DFT results

[transition-state theory on optB88-vdW//r2SCAN+rVV10 (no better than guessing on published processes)] Ge(100)-(2×1), with one H on each dimer atom versus amorphous SiO2 with 4.1 OH per nm², initial uptake of BCl3 with no inhibitor, precursor at 10 Pa (remark: r2SCAN+rVV10 missed its lab check on sticking probabilities; first steps on ideal surfaces, not a film's selectivity; one patch of a glass that a learned potential made; the limits are for a further step that takes 1 s or no time; the slab has a lower form; this approach missed its lab check on selectivity): lower bound on log10 of the uptake rate on hydrogen-terminated germanium relative to SiO2 at 400 °C = -10.5, lower bound on log10 of the uptake rate on hydrogen-terminated germanium relative to SiO2 at 500 °C = -9.1, lower bound on log10 of the uptake rate on hydrogen-terminated germanium relative to SiO2 at 600 °C = -8.0, log10 uptake rate ratio (H-terminated Ge/SiO2, 400 °C, upper bound) = -3.4, log10 uptake rate ratio (H-terminated Ge/SiO2, 500 °C, upper bound) = -3.0, log10 uptake rate ratio (H-terminated Ge/SiO2, 600 °C, upper bound) = -2.6